Calculated properties

crystal & symmetry & case & theory & remark & result \\
\hline
cubic RhPt3 & Pm-3m, no. 221 & - & r²SCAN & without LO-TO splitting & highest zone-center phonon frequency 204 cm⁻¹ \\
rhombohedral NbKSe3 & R-3, no. 148 & - & GGA-PBEsol & - & elastic Debye temperature 166.4 K \\
orthorhombic AuSbS2 & Pnma, no. 62 & - & HSE06+D3(BJ) & - & volume 22.0 Å³ per atom \\
Ba4CaS5 & R-3m & - & GGA-PBEsol & - & hole mass (harmonic mean over directions) 0.655 m_e; shear modulus (Hill average) 27.09 GPa; Young's modulus (Hill average) 68.52 GPa; elastic constant C11 80.18 GPa; elastic constant C12 28.36 GPa \\
rhombohedral AlCsSbH & R3m, no. 160 & - & r²SCAN & - & volume 29.6 Å³ per atom \\
orthorhombic Cu5Au3 & Cmmm, no. 65 & (001)-plane biaxial strain: +1.2% & r²SCAN & - & lowest optical phonon at the zone centre (negative if imaginary) 63.75 cm⁻¹ \\
Ag2AsPN4 & I-4 & - & GGA-PBEsol & - & static dielectric constant 12.4 \\
rhombohedral V2AuCuO6 & R3, no. 146 & - & DD-RSH-CAM & - & theoretical band gap 2.43 eV \\